With AM05, we obtain for AgBaO4P in I-4 a calculated lowest direct bandgap of 2.872 eV.
Calculations on AsRbSn in P3m1 with PBEsol yield a me* of 0.15 mₑ.